Computed values

NbVW in P3m1 by DFT (PBEsol) => volume 15 Å³/atom